First-principles data

With r2SCAN, we obtain for Ca2Ni2Cu [Immm] a volume per atom of 18 Å3/atom.
With HSE06, we obtain for BiScO4 [P2/c] a calculated band gap of 2.6 eV.
Calculations on Pt2Te3 [R-3m] with r2SCAN+rVV10 yield a plasma frequency ωp along a of 2.73 eV, an intraband plasma frequency for b-axis polarisation of 2.73 eV, a plasma energy along the c direction of 0.99 eV and a ħω_p (largest principal component) of 2.73 eV.
Calculations on a HgMg3Te4(100) slab [P-43m] with r2SCAN+rVV10 yield a surface energy per unit area of 0.6 J m⁻².
Calculations on W3Ta5 [P4/mmm] with r2SCAN yield an intermediate principal plasma energy normalized to the largest of 1, a solar absorptance αs (flat surface) of 37 %, a luminous transmittance in daylight (10 nm film) of 22 %, a localized surface plasmon resonance quality factor −ε1/ε2 at 633 nm of 0.00, a power reflection coefficient at 633 nm of 52 % and a reflectance contrast between polarisations at 633 nm of 2 points.
With HSE06, we obtain for Ca2Al2O5 [Ima2] a HSE06 lattice thermal conductivity in the a direction at 300 K from the phonon BTE of 4.48 W/(m·K), a b-axis lattice thermal conductivity at 300 K (HSE06, phonon BTE) of 5.27 W/(m·K), a lattice part of the thermal conductivity parallel to c at 300 K (Boltzmann transport theory, HSE06 hybrid DFT) of 6.00 W/(m·K), a phonon mean free path at 50% cumulative lattice thermal conductivity at 300 K (BTE, HSE06) of 30.3 nm, a mean phonon thermal conductivity κph at 300 K for isotopically pure material (Boltzmann transport, HSE06) of 5.26 W/(m·K) and a relative weight of the four-phonon channel in the scattering of phonons that carry heat, from HSE06-based Boltzmann transport at 300 K of 10.3 %.
Calculations on a rhombohedral FeBiO3(0001) slab [R3c] with r2SCAN+U yield a surface energy per unit area of 1.1 J m⁻².
With HSE06, we obtain for In2HgCu2S5 [Cm] (temperature: 300) a maximum directional lattice thermal conductivity κ_lat at T = 300 K (BTE with HSE06 force constants) of 2.33 W/(m·K), a mean phonon thermal conductivity κph at 300 K for isotopically pure material (Boltzmann transport, HSE06) of 1.88 W/(m·K), a relative weight of the four-phonon channel in the scattering of phonons that carry heat, from HSE06-based Boltzmann transport at 300 K of 27.6 %, a phonon mean free path at 50% cumulative lattice thermal conductivity at 300 K (BTE, HSE06) of 58.6 nm, a HSE06 lattice thermal conductivity in the a direction at 300 K from the phonon BTE of 1.58 W/(m·K) and a b-axis lattice thermal conductivity at 300 K (HSE06, phonon BTE) of 2.33 W/(m·K).